First-principles data

r2SCAN+rVV10 predicts that one Xe atom in sp²-bonded a-BN (one cell's bottleneck, TS, ring atoms: 8 B + 8 N, center to nearest atom of undisturbed glass: 2.44 Å, shortest contact: Xe–B 2.63 Å) (remark: the glass is a bond-switching model) has a highest harmonic normal-mode frequency of the gas species with the glass network fixed of 180 cm⁻¹ and a harmonic vibrational frequency of the guest's 2nd highest mode with the glass atoms frozen of 160 cm⁻¹.

r2SCAN+rVV10 predicts that one CO2 molecule in porous organosilicate glass (SiCOH) with two methyl groups to three Si (modelled as Si27C18O45H54) (at one cell's lowest site, centred 2.64 Å from the nearest atom of the undisturbed glass, closest contact O to H 2.58 Å, at rest) (remark: the glass is a bond-switching model) has a 7th highest harmonic eigenfrequency of the guest with the glass immobilised of 80 cm⁻¹, a 8th highest harmonic eigenfrequency of the guest with the glass immobilised of 50 cm⁻¹ and a 9th highest harmonic eigenfrequency of the guest with the glass immobilised of 50 cm⁻¹.

r2SCAN+rVV10 gives one H2 molecule in Ta₂O₅ (amorphous) (single-cell bottleneck in a ring containing 5 tantalum and 5 oxygen atoms, center-to-nearest-atom distance 1.48 Å in the pristine glass, closest approach 2.12 Å between H and O, evaluated at the transition state) (remark: a learned potential made the glass) a highest harmonic normal-mode frequency of the gas species with the glass network fixed of 4480 cm⁻¹, a harmonic vibrational frequency of the guest's 2nd highest mode with the glass atoms frozen of 890 cm⁻¹, a harmonic wavenumber ν̃ of the 3rd highest guest mode in a rigid glass matrix of 610 cm⁻¹, a 4th highest harmonic eigenfrequency of the guest with the glass immobilised of 430 cm⁻¹ and a 5th highest harmonic eigenfrequency of the guest with the glass immobilised of 280 cm⁻¹.

r2SCAN+rVV10 gives one Kr atom in hydrogenated amorphous silicon carbonitride (SiCN:H) with 39% H (modelled as Si36N22C28H54) (at one cell's bottleneck, centred 1.09 Å from the nearest atom of the undisturbed glass, closest contact Kr to H 2.51 Å, at the transition state) (remark: the glass is a bond-switching model) a highest harmonic normal-mode frequency of the gas species with the glass network fixed of 140 cm⁻¹ and a harmonic vibrational frequency of the guest's 2nd highest mode with the glass atoms frozen of 110 cm⁻¹.

r2SCAN+rVV10 predicts that one Kr atom in densified SiO₂ glass (single-cell bottleneck in a ring containing 9 silicon and 9 oxygen atoms, center-to-nearest-atom distance 1.43 Å in the pristine glass, closest approach 2.59 Å between Kr and O, evaluated at the transition state) (remark: the glass is a bond-switching model) has a highest harmonic normal-mode frequency of the gas species with the glass network fixed of 240 cm⁻¹ and a harmonic vibrational frequency of the guest's 2nd highest mode with the glass atoms frozen of 130 cm⁻¹.

r2SCAN+rVV10 predicts that one Kr atom in amorphous Al2O3 (at one cell's bottleneck, centred 1.73 Å from the nearest atom of the undisturbed glass, closest contact Kr to O 2.57 Å, at the transition state) (remark: a learned potential made the glass; bonds of the glass change; the gas only turns or shifts at the saddle; one of the path's saddles is unconfirmed, so the barrier may be too low; a lower path may be missing) has a highest harmonic normal-mode frequency of the gas species with the glass network fixed of 210 cm⁻¹ and a harmonic vibrational frequency of the guest's 2nd highest mode with the glass atoms frozen of 130 cm⁻¹.

r2SCAN+rVV10 gives one H2O molecule in Al₂SiO₅ (amorphous) (saddle-point configuration at one model cell's migration bottleneck, inside a ring containing 3 Al, 4 Si and 7 O, centre 1.45 Å from the nearest atom of the guest-free glass, minimum guest–host distance 1.71 Å (H–O)) (remark: a learned potential made the glass; for the intact gas, which may also react with the glass) a highest harmonic normal-mode frequency of the gas species with the glass network fixed of 3500 cm⁻¹, a harmonic vibrational frequency of the guest's 2nd highest mode with the glass atoms frozen of 3400 cm⁻¹, a harmonic wavenumber ν̃ of the 3rd highest guest mode in a rigid glass matrix of 1640 cm⁻¹, a 4th highest harmonic eigenfrequency of the guest with the glass immobilised of 860 cm⁻¹, a 5th highest harmonic eigenfrequency of the guest with the glass immobilised of 810 cm⁻¹ and a 6th highest harmonic eigenfrequency of the guest with the glass immobilised of 580 cm⁻¹.

r2SCAN+rVV10 predicts that one HF molecule in amorphous carbon hydrogenated to 36 at.% H (model composition C₉₆H₅₄) (TS for passage through one cell's bottleneck, a ring of 17 C, centre 1.6 Å from the closest atom of the undisturbed matrix, closest approach of guest F to host H 1.91 Å) (remark: the glass is a bond-switching model) has a highest harmonic normal-mode frequency of the gas species with the glass network fixed of 3490 cm⁻¹, a harmonic vibrational frequency of the guest's 2nd highest mode with the glass atoms frozen of 580 cm⁻¹, a harmonic wavenumber ν̃ of the 3rd highest guest mode in a rigid glass matrix of 470 cm⁻¹, a 4th highest harmonic eigenfrequency of the guest with the glass immobilised of 330 cm⁻¹ and a 5th highest harmonic eigenfrequency of the guest with the glass immobilised of 230 cm⁻¹.

r2SCAN+rVV10 gives one He atom in amorphous AlN (at one cell's lowest site, centred 2.29 Å from the nearest atom of the undisturbed glass, closest contact He to Al 2.34 Å, at rest) (remark: a learned potential made the glass) a highest harmonic normal-mode frequency of the gas species with the glass network fixed of 530 cm⁻¹, a harmonic vibrational frequency of the guest's 2nd highest mode with the glass atoms frozen of 290 cm⁻¹ and a harmonic wavenumber ν̃ of the 3rd highest guest mode in a rigid glass matrix of 270 cm⁻¹.

r2SCAN+rVV10 predicts that one CH4 molecule in hydrogenated amorphous SiCN with 21 atomic percent hydrogen (simulated as Si₄₆N₃₂C₂₆H₂₈) (at one cell's bottleneck, in a ring of 7 Si, 2 C and 5 N atoms, centred 0.42 Å from the nearest atom of the undisturbed glass, closest contact H to Si 1.86 Å, at the transition state) (remark: the glass is a bond-switching model; bonds of the glass change; for the intact gas, which may also react with the glass) has a 13th highest harmonic eigenfrequency of the guest with the glass immobilised of 410 cm⁻¹ and a 14th highest harmonic eigenfrequency of the guest with the glass immobilised of 330 cm⁻¹.

r2SCAN+rVV10 gives one HCl molecule in silicon (amorphous, hydrogenated, 10 at.% H, cell formula H₁₂Si₁₀₈) (most favorable site in one cell, center to nearest glass atom 2.78 Å before insertion, shortest contact after insertion 2.07 Å for H–Si, no thermal motion) (remark: a learned potential made the glass; for the intact gas, which may also react with the glass) a highest harmonic normal-mode frequency of the gas species with the glass network fixed of 1570 cm⁻¹, a harmonic vibrational frequency of the guest's 2nd highest mode with the glass atoms frozen of 560 cm⁻¹, a harmonic wavenumber ν̃ of the 3rd highest guest mode in a rigid glass matrix of 460 cm⁻¹, a 4th highest harmonic eigenfrequency of the guest with the glass immobilised of 220 cm⁻¹, a 5th highest harmonic eigenfrequency of the guest with the glass immobilised of 130 cm⁻¹ and a 6th highest harmonic eigenfrequency of the guest with the glass immobilised of 60 cm⁻¹.

r2SCAN+rVV10 gives one He atom in HfSiO₄ (amorphous) (saddle-point configuration at one model cell's migration bottleneck, inside a ring containing 4 Hf, 2 Si and 6 O, centre 2 Å from the nearest atom of the guest-free glass, minimum guest–host distance 2.29 Å (He–O)) (remark: a learned potential made the glass) a highest harmonic normal-mode frequency of the gas species with the glass network fixed of 490 cm⁻¹ and a harmonic vibrational frequency of the guest's 2nd highest mode with the glass atoms frozen of 240 cm⁻¹.

r2SCAN+rVV10 gives one NO molecule in a-SiC:H with 42 at.% H (modeled as Si₄₀C₄₄H₆₀) (transition state at the bottleneck of one cell, ring of 9 Si and 9 C atoms, centered 1.74 Å from the nearest atom of the unperturbed glass, shortest contact O–H 1.89 Å) (remark: the glass is a bond-switching model; the search can miss sites where the gas takes an electron or reacts; for the intact gas, which may also react with the glass; the gas is partly an ion, which semilocal DFT favours; the barrier is only a lower bound for its path; a lower path may be missing) a highest harmonic normal-mode frequency of the gas species with the glass network fixed of 1650 cm⁻¹, a harmonic vibrational frequency of the guest's 2nd highest mode with the glass atoms frozen of 440 cm⁻¹, a harmonic wavenumber ν̃ of the 3rd highest guest mode in a rigid glass matrix of 310 cm⁻¹, a 4th highest harmonic eigenfrequency of the guest with the glass immobilised of 230 cm⁻¹ and a 5th highest harmonic eigenfrequency of the guest with the glass immobilised of 170 cm⁻¹.

r2SCAN+rVV10 predicts that one NH3 molecule in methyl-terminated OSG (SiCOH) with Me/Si ≈ 0.33 (Si₃₀C₁₀O₅₅H₃₀ cell) (saddle point at a single cell's diffusion bottleneck, whose center is 1.25 Å from the closest atom of the guest-free glass, closest contact d(H–O) = 2.10 Å) (remark: the glass is a bond-switching model; a lower path may be missing) has a highest harmonic normal-mode frequency of the gas species with the glass network fixed of 3590 cm⁻¹, a harmonic vibrational frequency of the guest's 2nd highest mode with the glass atoms frozen of 3560 cm⁻¹, a harmonic wavenumber ν̃ of the 3rd highest guest mode in a rigid glass matrix of 3440 cm⁻¹, a 4th highest harmonic eigenfrequency of the guest with the glass immobilised of 1650 cm⁻¹, a 5th highest harmonic eigenfrequency of the guest with the glass immobilised of 1620 cm⁻¹ and a 6th highest harmonic eigenfrequency of the guest with the glass immobilised of 1060 cm⁻¹.

r2SCAN+rVV10 gives one HCl molecule in phosphosilicate glass with one P to eight Si (modelled as Si32P4O74) (at one cell's lowest site, centred 2.68 Å from the nearest atom of the undisturbed glass, closest contact H to O 1.59 Å, at rest) (remark: the glass is a bond-switching model; for the intact gas, which may also react with the glass) a highest harmonic normal-mode frequency of the gas species with the glass network fixed of 2060 cm⁻¹, a harmonic vibrational frequency of the guest's 2nd highest mode with the glass atoms frozen of 840 cm⁻¹, a harmonic wavenumber ν̃ of the 3rd highest guest mode in a rigid glass matrix of 660 cm⁻¹, a 4th highest harmonic eigenfrequency of the guest with the glass immobilised of 180 cm⁻¹, a 5th highest harmonic eigenfrequency of the guest with the glass immobilised of 140 cm⁻¹ and a 6th highest harmonic eigenfrequency of the guest with the glass immobilised of 50 cm⁻¹.

r2SCAN+rVV10 gives one CO2 molecule in BPSG oxide with atomic ratios B/Si = 3/14 and P/Si = 2/14 (simulation cell Si₂₈B₆P₄O₇₅) (most favorable site in one cell, center to nearest glass atom 2.8 Å before insertion, shortest contact after insertion 2.82 Å for C–O, no thermal motion) (remark: the glass is a bond-switching model) a highest harmonic normal-mode frequency of the gas species with the glass network fixed of 2410 cm⁻¹, a harmonic vibrational frequency of the guest's 2nd highest mode with the glass atoms frozen of 1350 cm⁻¹, a harmonic wavenumber ν̃ of the 3rd highest guest mode in a rigid glass matrix of 640 cm⁻¹, a 4th highest harmonic eigenfrequency of the guest with the glass immobilised of 630 cm⁻¹, a 5th highest harmonic eigenfrequency of the guest with the glass immobilised of 130 cm⁻¹ and a 6th highest harmonic eigenfrequency of the guest with the glass immobilised of 120 cm⁻¹.

r2SCAN+rVV10 gives one NH3 molecule in amorphous SiOCN with 11% H (modelled as Si40O40N18C10H14) (at one cell's bottleneck, in a ring of 10 Si, 3 N and 7 O atoms, centred 2.12 Å from the nearest atom of the undisturbed glass, closest contact H to H 1.96 Å, at the transition state) (remark: the glass is a bond-switching model) a highest harmonic normal-mode frequency of the gas species with the glass network fixed of 3620 cm⁻¹, a harmonic vibrational frequency of the guest's 2nd highest mode with the glass atoms frozen of 3590 cm⁻¹, a harmonic wavenumber ν̃ of the 3rd highest guest mode in a rigid glass matrix of 3470 cm⁻¹, a 4th highest harmonic eigenfrequency of the guest with the glass immobilised of 1640 cm⁻¹, a 5th highest harmonic eigenfrequency of the guest with the glass immobilised of 1620 cm⁻¹ and a 6th highest harmonic eigenfrequency of the guest with the glass immobilised of 1080 cm⁻¹.

r2SCAN+rVV10 gives one H2 molecule in GeS₂ (amorphous) (single-cell bottleneck in a ring containing 9 germanium and 8 sulfur atoms, center-to-nearest-atom distance 2.37 Å in the pristine glass, closest approach 2.49 Å between H and S, evaluated at the transition state) (remark: a learned potential made the glass; the top is approximate, as no saddle converged) a highest harmonic normal-mode frequency of the gas species with the glass network fixed of 4330 cm⁻¹, a harmonic vibrational frequency of the guest's 2nd highest mode with the glass atoms frozen of 570 cm⁻¹, a harmonic wavenumber ν̃ of the 3rd highest guest mode in a rigid glass matrix of 280 cm⁻¹, a 4th highest harmonic eigenfrequency of the guest with the glass immobilised of 270 cm⁻¹ and a 5th highest harmonic eigenfrequency of the guest with the glass immobilised of 220 cm⁻¹.

r2SCAN+rVV10 gives one H2O molecule in amorphous hydrogenated silicon nitride (SiN:H) with 20 atomic percent hydrogen (simulation cell Si₄₄N₆₂H₂₆) (single-cell bottleneck in a ring containing 9 silicon and 9 nitrogen atoms, center-to-nearest-atom distance 1.4 Å in the pristine glass, closest approach 1.49 Å between H and N, evaluated at the transition state) (remark: the glass is a bond-switching model; for the intact gas, which may also react with the glass) a 7th highest harmonic eigenfrequency of the guest with the glass immobilised of 430 cm⁻¹ and a 8th highest harmonic eigenfrequency of the guest with the glass immobilised of 280 cm⁻¹.

r2SCAN+rVV10 gives one Ar atom in Si₃N₄ (amorphous) (one cell's bottleneck, TS, ring atoms: 6 Si + 6 N, center to nearest atom of undisturbed glass: 1.3 Å, shortest contact: Ar–Si 2.24 Å) (remark: a learned potential made the glass; bonds of the glass change; a lower path may be missing) a highest harmonic normal-mode frequency of the gas species with the glass network fixed of 420 cm⁻¹ and a harmonic vibrational frequency of the guest's 2nd highest mode with the glass atoms frozen of 320 cm⁻¹.

r2SCAN+rVV10 predicts that one Ar atom in amorphous SiOₓ with x = 1.75 (modelled as Si40O70) (at one cell's bottleneck, in a ring of 7 Si and 7 O atoms, centred 1.96 Å from the nearest atom of the undisturbed glass, closest contact Ar to O 2.60 Å, at the transition state) (remark: the glass is a bond-switching model) has a highest harmonic normal-mode frequency of the gas species with the glass network fixed of 250 cm⁻¹ and a harmonic vibrational frequency of the guest's 2nd highest mode with the glass atoms frozen of 120 cm⁻¹.

r2SCAN+rVV10 predicts that one N2 molecule in SiCO glass without hydrogen (carbon content 9 at.%, represented by Si₄₂C₁₀O₆₄) (most favorable site in one cell, center to nearest glass atom 3.24 Å before insertion, shortest contact after insertion 3.20 Å for N–O, no thermal motion) (remark: the glass is a bond-switching model; for the intact gas, which may also react with the glass) has a highest harmonic normal-mode frequency of the gas species with the glass network fixed of 2490 cm⁻¹, a harmonic vibrational frequency of the guest's 2nd highest mode with the glass atoms frozen of 90 cm⁻¹, a harmonic wavenumber ν̃ of the 3rd highest guest mode in a rigid glass matrix of 60 cm⁻¹, a 4th highest harmonic eigenfrequency of the guest with the glass immobilised of 60 cm⁻¹ and a 5th highest harmonic eigenfrequency of the guest with the glass immobilised of 50 cm⁻¹.

r2SCAN+rVV10 predicts that one H2O molecule in HfO₂ (amorphous) (most favorable site in one cell, center to nearest glass atom 2.45 Å before insertion, shortest contact after insertion 1.56 Å for H–O, no thermal motion) (remark: a learned potential made the glass; for the intact gas, which may also react with the glass) has a highest harmonic normal-mode frequency of the gas species with the glass network fixed of 3680 cm⁻¹, a harmonic vibrational frequency of the guest's 2nd highest mode with the glass atoms frozen of 2640 cm⁻¹, a harmonic wavenumber ν̃ of the 3rd highest guest mode in a rigid glass matrix of 1560 cm⁻¹, a 4th highest harmonic eigenfrequency of the guest with the glass immobilised of 1040 cm⁻¹, a 5th highest harmonic eigenfrequency of the guest with the glass immobilised of 760 cm⁻¹ and a 6th highest harmonic eigenfrequency of the guest with the glass immobilised of 690 cm⁻¹.

r2SCAN+rVV10 predicts that one CH4 molecule in amorphous Si4O5N2 (at one cell's lowest site, centred 2.53 Å from the nearest atom of the undisturbed glass, closest contact H to O 2.20 Å, at rest) (remark: a learned potential made the glass) has a highest harmonic normal-mode frequency of the gas species with the glass network fixed of 3280 cm⁻¹, a harmonic vibrational frequency of the guest's 2nd highest mode with the glass atoms frozen of 3150 cm⁻¹, a harmonic wavenumber ν̃ of the 3rd highest guest mode in a rigid glass matrix of 3120 cm⁻¹, a 4th highest harmonic eigenfrequency of the guest with the glass immobilised of 3020 cm⁻¹, a 5th highest harmonic eigenfrequency of the guest with the glass immobilised of 1560 cm⁻¹ and a 6th highest harmonic eigenfrequency of the guest with the glass immobilised of 1550 cm⁻¹.

r2SCAN+rVV10 gives one H2O molecule in carbon-doped oxide (SiCOH) with one CH3 per Si (amorphous Si₂₂C₂₂O₃₃H₆₆ model) (saddle point at a single cell's diffusion bottleneck, whose center is 1.41 Å from the closest atom of the guest-free glass, closest contact d(H–O) = 2.10 Å) (remark: the glass is a bond-switching model) a 7th highest harmonic eigenfrequency of the guest with the glass immobilised of 180 cm⁻¹ and a 8th highest harmonic eigenfrequency of the guest with the glass immobilised of 170 cm⁻¹.

r2SCAN+rVV10 gives one Kr atom in OSG network (SiCOH) of composition Si₃₂C₁₆O₄₈H₃₂ whose bridging units are 25% CH₂ (at the limiting constriction of one cell, ringed by 10 Si, 3 C and 7 O atoms, centre 1.6 Å from the nearest atom of the unperturbed matrix, nearest contact Kr–H at 2.42 Å, in the transition state) (remark: the glass is a bond-switching model) a highest harmonic normal-mode frequency of the gas species with the glass network fixed of 170 cm⁻¹ and a harmonic vibrational frequency of the guest's 2nd highest mode with the glass atoms frozen of 90 cm⁻¹.

r2SCAN+rVV10 gives one He atom in InGaZnO₄ (amorphous) (most favorable site in one cell, center to nearest glass atom 2.49 Å before insertion, shortest contact after insertion 2.55 Å for He–O, no thermal motion) (remark: a learned potential made the glass) a highest harmonic normal-mode frequency of the gas species with the glass network fixed of 300 cm⁻¹, a harmonic vibrational frequency of the guest's 2nd highest mode with the glass atoms frozen of 210 cm⁻¹ and a harmonic wavenumber ν̃ of the 3rd highest guest mode in a rigid glass matrix of 120 cm⁻¹.